crystal  symmetry  case  theory  result
Zr6CN3  R3  ε_[0001] = +2.25%, uniaxial  PET-OMAD-S (machine-learned potential)  volume per atom 14.5 Å³ per atom
Sn2Si3C4Ge  R3m  at 6 GPa  rev-vdW-DF2  change in cell volume -5.901 %
HfSnO4  Cmmm  +3% shear strain between [010] and [001]  GGA-PBE  energy difference ΔE with respect to the unstrained lattice 3.191 meV/atom; τ 2.680 GPa
Cd3HgS2Se2  P3m1  biaxially strained by +2% in the (0001) plane  GW (G0W0@PBEsol)  calculated Eg 0.61 eV